r2SCAN+rVV10 gives Be-Hf co-doped wurtzite AlN with 16.7% Be and 16.7% Hf on the cation sites (stress-free, single Al32Be8Hf8N48 special quasirandom structure, lowest-barrier path found without constraints for polarization reversal in 48 formula units) a V‡ per cation site of 21.51 Å³, an axial ratio c/a at the transition state of 1.566 and a calculated band gap Eg (at the transition state) of 2.9 eV.

optB88-vdW//rev-vdW-DF2 gives the reaction Ti(HN(CH3)2)(N(CH3)2)N* → Ti(N(CH3)2)N* + HN(CH3)2* on N/Ti-terminated TiN(100) (remark: the same calculation in rev-vdW-DF2 missed its lab check) a forward barrier Ea,fwd, referenced to the adsorbed reactant of 1.06 eV.

RPBE ΔSCF on r2SCAN+rVV10 geometries gives a C atom (in CH3; bonded to 3 H, and to 2 Ru of the surface) of the adsorbed product of the step AlMe3 → AlMe2* + Me* on bare Ru(0001) (coverage 0.99 per nm²) (remark: not checked against measurements; the product may have lower forms) a C 1s binding energy plus the adsorbate-free surface's work function, minus the 1s binding energy of C bonded to 3 H and Al in gaseous AlMe3 of -0.61 eV.

r2SCAN+rVV10 gives the reaction Si-O + NH3 → Si-NH2 + H-O of one molecule with one Si-O bond in a-SiO2 (for cleavage of one 1.63 Å bond selected for a low transition-state energy, where the attacked Si has 4 O neighbors and the departing O has 2 Si neighbors, with an Si–O–Si angle of 143°) (remark: barely checked against measurements; a learned potential made the glass; other bonds change too; probably about 0.2 eV too low, to judge by coupled cluster on molecules; includes the molecule's move from another atom, where it may react more easily) an activation energy Ea from the lowest-energy pre-reaction state at the bond of 0.99 eV.

RPBE//r2SCAN+rVV10 predicts that the reaction H(g) + Cl* → HCl(g) (abstraction by a radical) at a surface Si atom on Cl-terminated Si(001)-(2×1) with a subsurface Ge neighbour (one atom, just below the reaction site) (2.36 nm² surface cell) (remark: not checked against measurements) has an E_ads of the unreacted molecule (negative = bound) of 0.05 eV, an energy of the separated products relative to the separated reactants of -0.70 eV, an energy change from separated reactants to products still adsorbed on the surface of -0.65 eV and a ΔE_des of the gaseous product of -0.06 eV.

RPBE//rev-vdW-DF2 predicts that the formation of TiI3* and CH3C(CH2)CH3* from Ti(CH3C(CH2)CH3)I3* on the Al-terminated (110) facet of γ-phase TiAl (remark: may include the slab's own magnetism; only an estimate, as no saddle converged; the top lies below the separated reactants or products) has a forward barrier Ea,fwd, referenced to the adsorbed reactant of -0.18 eV.

CCSD(T)//ωB97X-D3(BJ) predicts that the polar dissociation of an isolated SbO(OH)2 molecule to SbO(OH)⁺ and OH⁻ by electron impact (remark: not checked against measurements) has a thermodynamic threshold (T = 0 K) of 9.89 eV.

HSE06 gives Ti_i migration in disilicon dinitride oxide (Cmc21, #36) (path: the lowest for long-range travel along one line, charge +2) (remark: a rival form or path lies close; the supercell may bias an open shell's anisotropy; not checked against measurements) a strain derivative of the migration barrier for biaxial strain in the (001) plane (tensile positive) of -111 meV/% and a change in migration barrier per unit tensile strain, uniaxial stress along [100] of 8 meV/%.